substitutional Si at the Ga dangling-bond site (three N neighbours) near the interface between SiO2 and the polar faces of Al0.25Ga0.75N, 0.5 Å into the Al0.25Ga0.75N from interface 1, the metal face, (0001), of Al0.25Ga0.75N against SiO2 by TASK (remark: one site in one model; a metastable level in HSE06; the carrier is trapped on other atoms nearby; the same calculation in HSE06 missed its lab check) -> 0/-1 CTL relative to the Al0.25Ga0.75N VBM 3.25 eV